Calculated properties

Q: What does r2SCAN+D3(BJ)-ATM give for ordered Hf$_{0.25}$Ti$_{0.75}$Sn$_2$ (P422, no. 89) (remark: doubtful: the cell and its end members may not have kept one structure)?
A: The energy of mixing from HfSn2 and TiSn2 in the I4/mcm structure is 4.551 meV/atom.